LC-ωPBE-D3(BJ)/SMD//B3LYP-D4 run on the aqueous cleavage of the Si-N bond of SiF3-NHBH2 (a cluster model of SiBN) by HF, 3 further explicit waters, etchant at 1 mol/L, associative path (remark: this method missed its lab check; in ωB97M-V/SMD it lies below a neighboring minimum, so is no barrier from that side) finished: G_rel of the 3rd TS (Si-N bond-breaking step, T = 25 °C, zero at isolated reactants) = 25.9 kJ mol⁻¹